With PBEsol, we obtain for HgRhNiIn [F-43m] (fixed MgRhNiIn cell) a computed band gap of 0.00 eV.
Calculations on Ba2ZnO2Cl2 [C2/m] with r2SCAN yield a static dielectric constant ε0 of 11.0.
Calculations on RbLi2BiBr3Cl3 [P1] with PET-OMat-S (machine-learned potential) yield an average volume per atom of 33.3 Å³/atom.
With HSE06, we obtain for In3VO4 [Imm2] (remark: without LO-TO splitting) a maximum zone-center phonon frequency (no LO-TO splitting) of 844 cm^-1.